Computed values

compound	system	method	remark	result
one Rh atom filling a monovacancy 2.2 Å beneath the Nb(110) surface	-	r²SCAN+rVV10 on rescaled rev-vdW-DF2 geometries	the same calculation in rev-vdW-DF2 missed its lab check on pure metals	substitution energy (Rh taken from solid Rh, Nb returned to solid Nb) -0.97 eV; segregation energy (from the like site 4.6 Å deep, negative if this site is favored) 0.50 eV
Ge in place of one Ti atom 1.0 Å below the Si-terminated C49-TiSi2(021) surface	axes a < c < b, Ge relaxes off the site	r²SCAN+rVV10 on rescaled rev-vdW-DF2 geometries	the same calculation in rev-vdW-DF2 missed its lab check on pure metals; the real surface would probably be partly covered by its own adatoms; metastable, as the impurity lies lower away from the site	substitution energy (Ge taken from solid Ge, Ti returned to solid Ti) 2.93 eV
NiSi(010) slab with one Ir atom substituted at the Ni site 5.0 Å below its Ni/Si-terminated surface	lattice parameters b < a < c	rev-vdW-DF2	this method missed its lab check on pure metals	substitution energy (Ir taken from solid Ir, Ni returned to ferromagnetic solid Ni) -0.27 eV
sulfur replacing one silicon atom 2.3 Å beneath the tetragonal MoSi2(110) surface terminated by molybdenum and silicon	-	rev-vdW-DF2	this method missed its lab check on pure metals	substitution energy (S taken from gaseous H2S minus H2, Si returned to solid Si) 0.70 eV; segregation energy (from the like site 4.5 Å deep, negative if this site is favored) -0.24 eV
Zn in place of one Ti atom 5.1 Å below the Si/Ti-terminated Ti5Si3(0001) surface	-	BEEF-vdW on rescaled rev-vdW-DF2 geometries	the same calculation in rev-vdW-DF2 missed its lab check on pure metals	substitution energy (Zn taken from solid Zn, Ti returned to solid Ti) 1.76 eV
one Rh atom replacing one Si atom 1.5 Å under the Si-terminated (011) face of IrSi	lattice parameters b < a < c	rev-vdW-DF2	this method missed its lab check on pure metals; a whole plane shifted sideways, so it may depend on the slab's size	substitution energy (Rh taken from solid Rh, Si returned to solid Si) 2.53 eV
Zn-substituted Ti(0001) (one host atom replaced in the top layer)	-	BEEF-vdW on rescaled rev-vdW-DF2 geometries	the same calculation in rev-vdW-DF2 missed its lab check on pure metals; magnetic, but relaxed without spin	substitution energy (Zn taken from solid Zn, Ti returned to solid Ti) -0.91 eV; segregation energy (from the like site 4.5 Å deep, negative if this site is favored) -0.58 eV
Si/Ti-terminated TiSi(210) with one Ti atom 0.4 Å below the surface replaced by Sc	b < c < a setting	RPBE on rescaled rev-vdW-DF2 geometries	the same calculation in rev-vdW-DF2 missed its lab check on pure metals	substitution energy (Sc taken from solid Sc, Ti returned to solid Ti) -0.23 eV; segregation energy (from the like site 5.1 Å deep, negative if this site is favored) -0.48 eV
one Ni atom filling a monovacancy 4.6 Å beneath the Mo(100) surface	-	RPBE on rescaled rev-vdW-DF2 geometries	the same calculation in rev-vdW-DF2 missed its lab check on pure metals; run without spin, though it may be magnetic	substitution energy (Ni taken from ferromagnetic solid Ni, Mo returned to solid Mo) 0.87 eV
Ta on Hf's site in amorphous Hf41Si11N48	mean over sites	RPBE on r²SCAN geometries	not checked against measurements; a learned potential made the glass	substitution energy (against bulk Ta and bulk Hf) 1.31 eV
substitutional scandium impurity on a host site 4.6 Å below the stepped (211) face of iridium	-	RPBE on rescaled rev-vdW-DF2 geometries	the same calculation in rev-vdW-DF2 missed its lab check on pure metals	substitution energy (Sc taken from solid Sc, Ir returned to solid Ir) -1.78 eV
Sb-for-Ta substitution in amorphous Ta75Si25	mean of the per-site values	RPBE on r²SCAN geometries	not checked against measurements; a learned potential made the glass	substitution energy (against bulk Sb and bulk Ta) 1.43 eV
one Zr atom filling a monovacancy 1.2 Å beneath the Cu(110) surface	-	rev-vdW-DF2	this method missed its lab check on pure metals	substitution energy (Zr taken from solid Zr, Cu returned to solid Cu) 0.10 eV; segregation energy (from the like site 3.7 Å deep, negative if this site is favored) -0.34 eV
B substituting for one Ni atom at a depth of 4.3 Å in Al-terminated NiAl(100)	-	rev-vdW-DF2	this method missed its lab check on pure metals; the clean slab may be magnetic	substitution energy (B taken from gaseous BH3 minus 3/2 H2, Ni returned to ferromagnetic solid Ni) 1.76 eV
substitutional H at a top-layer Ru site of Al/Ru-terminated RuAl(110)	H sitting off-center within the vacancy, E_f of the vacancy included	rev-vdW-DF2	this method missed its lab check on pure metals	substitution energy (H taken from gaseous ½ H2, Ru returned to solid Ru) -0.24 eV; segregation energy (from the like site 4.2 Å deep, negative if this site is favored) -1.78 eV
one H atom filling a monovacancy 5.2 Å beneath the Rh(110) surface	H sitting off-center within the vacancy, E_f of the vacancy included	rev-vdW-DF2	this method missed its lab check on pure metals	substitution energy (H taken from gaseous ½ H2, Rh returned to solid Rh) 1.63 eV